First-principles data

- an NbOI2-type monolayer of NbOCl2, at +2% strain along the metal-oxygen chain axis with the other axis held, relaxed from a polar start: PBEsol (remark: the same calculation in r2SCAN+rVV10 missed its lab check) polar displacement of the metals along the metal-oxygen chain axis 0.179 Å
- monolayer of NbOBr2 isostructural with NbOI2, under -4% biaxial strain, relaxed from a polar initial structure: LDA (remark: the same calculation in r2SCAN+rVV10 missed its lab check; it has no polar well) polar displacement of the metals along the metal-oxygen chain axis 0.000 Å
- NbOI2 monolayer (NbOI2 structure type), under +2% biaxial strain, relaxed from a polar initial structure: PBEsol (remark: the same calculation in r2SCAN+rVV10 missed its lab check) polar displacement of the metals along the metal-oxygen chain axis 0.144 Å